Simulation summary

## 4H-SiC, substitutional P impurity at the C site neighboring a substitutional Ti impurity at the Si site, 4H polytype, charge 0, spin 1/2, on the quasi-cubic site of C and the quasi-cubic site of Si, about Cs symmetry, nucleus: C with 3 Si at 1.83 to 1.86 Å and 1 Ti at 1.97 Å, 1.97 Å from the atom with the most spin
HSE06 hybrid DFT results
remark: not fully relaxed
carbon-13 contact hyperfine coupling: -9.13 MHz
b(¹³C) (where A∥ = a + 2b): 0.79 MHz
N↑ − N↓ in the atom's Voronoi cell: -0.009 electrons
site-projected net spin of s character (PAW sphere): -0.002 electrons
site-projected net spin of p character (PAW sphere): -0.014 electrons

## cubic diamond (C), substitutional O neighboring substitutional Sn, charge -1, spin 1/2, about C1 symmetry, nucleus: C with 3 C at 1.48 to 1.50 Å and 1 Sn at 2.52 Å, with the most spin
r²SCAN on HSE06 geometries results
remark: in a test radical the isotropic part was over 25% off the all-electron value
carbon-13 contact hyperfine coupling: 194 MHz
b(¹³C) (where A∥ = a + 2b): 75.8 MHz